Crystal  Space group  Functional  K0 [GPa]
Ti6Ga2P  P-62m, no. 189  PET-OMat-S (machine-learned potential)  128
In8N7Sb  P-4m2  PBEsol  111